Compound  Symmetry  System  Method  Calculated VBM–CBM gap [eV]
InAlPAs  P3m1  -4.5% uniaxial strain along [1-100]  DSH  1.78